amorphous HfO2 with 6.7 OH/nm², reaction HfCl4 → HfCl3* + Cl* at a full inhibitor layer of pivalic acid (bound by tBuCOOH + OH* → C5H9O2* + H2O; 3.3 per nm²), less one molecule per cell,, 1.19 nm² surface unit cell; r2SCAN+rVV10 (remark: not checked against measurements; in the adsorbed product the ligand only bridges to the surface; one patch of a glass that a learned potential made); E(adsorbed products) − E(separated reactants) -2.03 eV